Calculated properties

A15 SnMo3 [Pm-3n, cubic], Bi substituting for Sn, on 1 of 8 sublattice sites
functional: r2SCAN+SOC
substitution energy: 1.95 eV

tetragonal Cu3Ti5 [P4/mmm, tetragonal], Nb substituting for Ti (site 2 of 3), on 1 of 20 sublattice sites
functional: PBEsol
substitution energy: 0.43 eV

rhombohedral Ga4Ag2PdBa [R-3m, rhombohedral], Ni substituting for Pd, on 1 of 4 sublattice sites
functional: MACE-MPA-0 (machine-learned potential)
substitution energy: 0.76 eV

TaSi2 [P3212], W substituting for Si, 1 in 18
functional: HSE06
substitution energy: 2.76 eV

orthorhombic Pt2Nb [Immm, orthorhombic], Cr substituting for Nb, on 1 of 9 sublattice sites
functional: HSE06
substitution energy: 1.60 eV

tetragonal InAu2 [I4/mmm, tetragonal], Ni substituting for Au, on 1 of 18 sublattice sites
functional: HSE06
substitution energy: 0.46 eV

trigonal GaFe2Sr3O9 [P-3m1, trigonal], Zn substituting for Fe, on 1 of 6 sublattice sites
functional: PBEsol
substitution energy: 1.54 eV

BaTiO3 [Amm2], S substituting for O (next to 2 Ti), 1 in 24
functional: r2SCAN
substitution energy: 3.99 eV

monoclinic Cu2K3RbAs2 [Pm, monoclinic], Zn substituting for Cu, on 1 of 8 sublattice sites
functional: LDA
remark: doubtful: it includes the strain energy of another functional's geometry
substitution energy: 0.31 eV

monoclinic AgCsTeS3 [P2_1/c, monoclinic], Pb substituting for Ag, on 1 of 4 sublattice sites
functional: PET-OMat-S (machine-learned potential)
substitution energy: 0.10 eV

tetragonal PdMgSrGe2 [I-4m2, tetragonal], Cd substituting for Pd, on 1 of 5 sublattice sites
functional: MACE-MPA-0 (machine-learned potential)
substitution energy: 0.81 eV

body-centered tetragonal In, substitutional Au atom, on 1 of 32 sublattice sites
functional: r2SCAN
substitution energy: -0.05 eV

trigonal SnZrS2Se2 [P3m1, trigonal], As substituting for S (next to 3 Zr), on 1 of 8 sublattice sites
functional: r2SCAN+D3(BJ)
substitution energy: 2.76 eV

orthorhombic ZnCdMg6O8 [Cmmm, orthorhombic], Sb substituting for Mg (site 2 of 2), on 1 of 12 sublattice sites
functional: LDA
remark: doubtful: it includes the strain energy of another functional's geometry
substitution energy: 7.00 eV

rhombohedral SiGe [R3, rhombohedral], Al substituting for Ge (next to 2 Ge and 2 Si), on 1 of 16 sublattice sites
functional: PBEsol
substitution energy: 0.12 eV

Rh3Zn [R-3m], Au substituting for Zn (site 2 of 2), 1 in 9
functional: PET-OMAD-S (machine-learned potential)
substitution energy: 1.22 eV

tetragonal In7P2As2Sb3 [I-4m2, tetragonal], S substituting for Sb (site 1 of 2), on 1 of 6 sublattice sites
functional: r2SCAN
substitution energy: -0.24 eV

rhombohedral VMgI4 [R-3m, rhombohedral], Ba substituting for Mg, on 1 of 4 sublattice sites
functional: HSE06+D3(BJ)
remark: doubtful: it includes the strain energy of another functional's geometry
substitution energy: -1.08 eV

Zr4Co7Ge6 [Im-3m], Al substituting for Co (6-fold site), 1 in 14
functional: LDA
remark: doubtful: it includes the strain energy of another functional's geometry
substitution energy: 1.83 eV

In3Ga2As2Sb3 [R3m], Te substituting for As (next to 4 In), 1 in 8
functional: mBEEF
remark: doubtful: it includes the strain energy of another functional's geometry
substitution energy: 0.29 eV

tetragonal Zn2CuPd9 [P4/mmm, tetragonal], Ga substituting for Zn, on 1 of 8 sublattice sites
functional: r2SCAN-L
remark: doubtful: it includes the strain energy of another functional's geometry
substitution energy: -0.43 eV

orthorhombic CaZrO3 [Pnma], Au substituting for Zr, 1 in 8
functional: PBEsol
remark: doubtful: two programs disagree under PBEsol
substitution energy: 11.15 eV

Ga5AlSb6 [Pmm2], In substituting for Ga (site 2 of 3), 1 in 10
functional: PET-OMat-S (machine-learned potential)
substitution energy: 0.16 eV

hexagonal MoMgN2 [P6_3/mmc, hexagonal], La substituting for Mo, on 1 of 8 sublattice sites
functional: r2SCAN
substitution energy: 6.01 eV